Computed values

[r²SCAN] amorphous gallium-zinc oxide (2:1 Ga:Zn), O atom (neighbours Ga at 1.80 Å (which has 4 O), Ga at 1.91 Å (5 O), Ga at 1.96 Å (4 O); 2.47 Å from the defect) at an O vacancy holding two H (charge 0; as two H on metals; the missing O was bonded to 2 Ga and 1 Zn; nearest metals Ga at 1.7 Å, Zn at 1.8 Å, Ga at 2.1 Å, Ga at 3.0 Å and Ga at 3.3 Å) (remark: not checked against measurements; a learned potential made the glass; with the core hole its sign may differ): initial-state ΔBE(O 1s) vs. the O mean in the defect-free film = -0.21 eV, initial-state contribution to the O 1s binding energy shift, referenced to the same atom with no defect present = -0.64 eV
[r²SCAN] amorphous gallium-zinc oxide (1:2 Ga:Zn), O atom (bonded to 4 Zn; 2.80 Å from the defect) at an O vacancy holding one H (charge -1; as H on metal; the missing O was bonded to 1 Ga and 3 Zn; nearest metals Zn at 1.7 Å, Ga at 1.9 Å, Zn at 1.9 Å, Zn at 2.0 Å and Zn at 3.5 Å) (remark: not checked against measurements; a learned potential made the glass; it may ionize in a larger cell; metals trap two of the electrons, and in HSE06 such forms are almost never as stable as charge +1; without the cell's charged background, about 0.2 eV higher per unit of positive charge; with the core hole its sign may differ): initial-state ΔBE(O 1s) vs. the O mean in the defect-free film = -0.48 eV, initial-state contribution to the O 1s binding energy shift, referenced to the same atom with no defect present = 0.11 eV
[r²SCAN] amorphous gallium-zinc oxide (5:1 Ga:Zn), O atom (bonded to 3 Ga; 3.37 Å from the defect) at an O vacancy (charge +2; the missing O was bonded to 3 Ga; nearest metals Ga at 1.8 Å, Ga at 2.0 Å, Ga at 2.4 Å, Ga at 3.2 Å and Ga at 3.2 Å) (remark: not checked against measurements; a learned potential made the glass; without the cell's charged background, about 0.2 eV higher per unit of positive charge; with the core hole its sign may differ): initial-state ΔBE(O 1s) vs. the O mean in the defect-free film = 0.01 eV, initial-state contribution to the O 1s binding energy shift, referenced to the same atom with no defect present = -0.11 eV
[r²SCAN] amorphous In-Ga-Zn oxide (In:Ga:Zn = 3:2:1), O atom (bonded to 2 In and 1 Zn; to 2 In and 2 Zn without the defect; 1.73 Å from the defect) at interstitial H (charge -1; as a hydroxyl; nearest metals Zn at 2.2 Å, Zn at 2.4 Å, Zn at 2.5 Å, In at 3.0 Å and In at 3.1 Å) (remark: not checked against measurements; a learned potential made the glass; the structure isn't a minimum in HSE06; it may ionize in a larger cell; metals trap two of the electrons, and in HSE06 such forms are almost never as stable as charge +1; without the cell's charged background, about 0.2 eV higher per unit of positive charge; with the core hole its sign may differ): initial-state ΔBE(O 1s) vs. the O mean in the defect-free film = -0.46 eV, initial-state contribution to the O 1s binding energy shift, referenced to the same atom with no defect present = -0.15 eV
[r²SCAN] amorphous indium-zinc oxide (2:1 In:Zn), O atom (neighbours In at 2.10 Å (which has 5 O), In at 2.14 Å (5 O), In at 2.19 Å (5 O), In at 2.21 Å (6 O); 3.18 Å from the defect) at an O vacancy holding one H (charge +1; as H on metal; the missing O was bonded to 2 In and 2 Zn; nearest metals Zn at 1.8 Å, Zn at 2.0 Å, In at 2.1 Å, In at 3.0 Å and In at 3.7 Å) (remark: not checked against measurements; a learned potential made the glass; includes a lasting rearrangement of the glass; without the cell's charged background, about 0.2 eV higher per unit of positive charge; with the core hole its sign may differ): initial-state ΔBE(O 1s) vs. the O mean in the defect-free film = 0.63 eV, initial-state contribution to the O 1s binding energy shift, referenced to the same atom with no defect present = 0.67 eV
[r²SCAN] amorphous InGaZnO_x (In/Ga/Zn molar ratio 2/3/1), O atom (bonded to 3 Ga; 3.06 Å from the defect) at an O vacancy (charge 0; the missing O was bonded to 2 In and 2 Ga; nearest metals Ga at 1.6 Å, In at 2.0 Å, In at 2.2 Å, Ga at 2.2 Å and Zn at 3.5 Å) (remark: not checked against measurements; a learned potential made the glass; with the core hole its sign may differ): initial-state ΔBE(O 1s) vs. the O mean in the defect-free film = 0.62 eV, initial-state contribution to the O 1s binding energy shift, referenced to the same atom with no defect present = -0.16 eV
[r²SCAN] amorphous In-Ga-Zn oxide (In:Ga:Zn = 2:1:3), O atom (bonded to 2 In and 1 Zn; 3.71 Å from the defect) at an O vacancy (charge +2; the missing O was bonded to 2 In and 1 Zn; nearest metals Zn at 2.3 Å, In at 2.3 Å, In at 2.8 Å, In at 3.1 Å and In at 3.2 Å) (remark: not checked against measurements; a learned potential made the glass; without the cell's charged background, about 0.2 eV higher per unit of positive charge; with the core hole its sign may differ): initial-state ΔBE(O 1s) vs. the O mean in the defect-free film = -0.59 eV, initial-state contribution to the O 1s binding energy shift, referenced to the same atom with no defect present = -0.08 eV
[r²SCAN] amorphous In-Ga-Zn oxide (In:Ga:Zn = 1:4:1), O atom (bonded to 1 In, 2 Ga and 1 Zn; 3.61 Å from the defect) at an O vacancy (charge 0; the missing O was bonded to 2 Ga and 1 Zn; nearest metals Ga at 1.5 Å, Ga at 1.6 Å, Zn at 2.7 Å, Ga at 3.0 Å and Ga at 3.5 Å) (remark: not checked against measurements; a learned potential made the glass; with the core hole its sign may differ): initial-state ΔBE(O 1s) vs. the O mean in the defect-free film = 0.58 eV, initial-state contribution to the O 1s binding energy shift, referenced to the same atom with no defect present = 0.49 eV
[r²SCAN] amorphous InGaZnO_x (In/Ga/Zn molar ratio 1/3/6), O atom (bonded to 3 Ga; 3.33 Å from the defect) at interstitial H (charge -1; as a hydroxyl; nearest metals Ga at 2.5 Å, Zn at 2.5 Å, In at 3.0 Å, In at 3.0 Å and Ga at 3.0 Å) (remark: not checked against measurements; a learned potential made the glass; it may ionize in a larger cell; metals trap two of the electrons, and in HSE06 such forms are almost never as stable as charge +1; without the cell's charged background, about 0.2 eV higher per unit of positive charge; with the core hole its sign may differ): initial-state ΔBE(O 1s) vs. the O mean in the defect-free film = 0.40 eV, initial-state contribution to the O 1s binding energy shift, referenced to the same atom with no defect present = 0.04 eV
[r²SCAN] amorphous gallium-zinc oxide (1:5 Ga:Zn), O atom (bonded to 1 Ga and 3 Zn; 2.99 Å from the defect) at interstitial H (charge -1; as a hydroxyl; nearest metals Zn at 2.4 Å, Zn at 2.6 Å, Zn at 2.7 Å, Zn at 2.7 Å and Zn at 2.7 Å) (remark: not checked against measurements; a learned potential made the glass; metals trap two of the electrons, and in HSE06 such forms are almost never as stable as charge +1; includes a lasting rearrangement of the glass; without the cell's charged background, about 0.2 eV higher per unit of positive charge; with the core hole its sign may differ): initial-state ΔBE(O 1s) vs. the O mean in the defect-free film = -0.14 eV, initial-state contribution to the O 1s binding energy shift, referenced to the same atom with no defect present = -0.37 eV
[r²SCAN] amorphous indium-gallium oxide (1:2 In:Ga), O atom (bonded to 3 Ga; 3.95 Å from the defect) at interstitial H (charge +1; as a hydroxyl; nearest metals Ga at 2.6 Å, Ga at 2.6 Å, Ga at 2.7 Å, Ga at 3.1 Å and In at 3.3 Å) (remark: not checked against measurements; a learned potential made the glass; includes a lasting rearrangement of the glass; without the cell's charged background, about 0.2 eV higher per unit of positive charge; with the core hole its sign may differ): initial-state ΔBE(O 1s) vs. the O mean in the defect-free film = 0.33 eV, initial-state contribution to the O 1s binding energy shift, referenced to the same atom with no defect present = 0.12 eV